Computed values

the aqueous cleavage of the Ge-Ge bond of GeH(OH)2-GeH3 (a cluster model of germanium) by acid hydrolysis with H3O⁺, 3 further explicit waters, etchant at 1 mol/L, direct path with no adduct
functional: B3LYP-D4/C-PCM
remark: this method missed its lab check; probably too high, as the hydronium must stay beside the bond; ωB97M-V's barriers for Ge and SiGe are far above those from measured etch rates
free-energy increase ΔG at 25 °C between the two states identified by ωB97M-V as setting the barrier: 199.6 kJ mol⁻¹